According to rev-vdW-DF2, AlCl3 on the bare NiAl(110) surface (adsorbed without dissociation, 1.08/nm²) has a min. d(Al–Ni), adsorbate Al to surface Ni of 2.34 Å.